Within DFT (PBEsol), antimony incorporated on the tin sublattice (next to 4 Si) in Sn2Ge3Si7 (#156) (1 in 6) is found to have a N(E) within ~0.4 eV of E_F of 0.203 states/eV per atom.
Within r2SCAN meta-GGA, zinc incorporated on the aluminum sublattice in C15 CaAl2 (#227) (1 in 16) is found to have a N(E) within ~0.4 eV of E_F of 0.486 states/eV per atom.
A neutral sulfur monovacancy in MnS2 (#205) (24-atom cell) was studied in DFT (PBEsol), where its N(E) within ~0.4 eV of E_F equals 0.785 states/eV per atom, its spin polarization near E_F equals -72.92 %, its net spin magnetization integrated over the cell equals 9.925 μ_B and its maximum spin magnetic moment on a single atom equals 1.581 μ_B.
HfN (P63/mmc) was studied in rev-vdW-DF2, where its N(E) within ~0.4 eV of E_F equals 0.234 states/eV per atom.
epsilon-AuSn2 was studied in DFT (PBE) (remark: doubtful: the average over energy may be far from the value at the Fermi level itself, and can even change the other way), where its N(E) within ~0.4 eV of E_F equals 0.333 states/eV per atom.
Within DFT-LDA, a neutral tin antisite on the platinum site in SnPtTe4 (#10) (24-atom cell) is found to have a N(E) within ~0.4 eV of E_F of 0.442 states/eV per atom.
Within optB88-vdW, a neutral sodium monovacancy (next to 1 As, 4 Na, 4 P and 4 Re) in Na2Re2AsP (#99) (under +3% of biaxial strain in the (001) plane, 24-atom cell) is found to have a N(E) within ~0.4 eV of E_F of 0.633 states/eV per atom.
Within WC, HfNbTa4Si12 (#23) is found to have a N(E) within ~0.4 eV of E_F of 0.283 states/eV per atom.